Calculated properties

- BiSb5Se3Te6 (P3m1), neutral Se antisite on the Te site (Se_{Te}) (site 5 of 6), 45-atom cell: MS-B86bl calculated maximum gap around the Fermi energy 0.222 eV, calculated electronic gap between occupied and empty levels 0.222 eV
- stannite Cu2GeS4Zn, substitutional Pd on the Zn site (Pd_{Zn}), 1 in 5: r²SCAN+rVV10 calculated maximum gap around the Fermi energy 0.599 eV, calculated electronic gap between occupied and empty levels 0.000 eV [measured: undoped Cu2GeS4Zn (stannite, I-42m): band gap = 2.25 eV (300 K, direct)]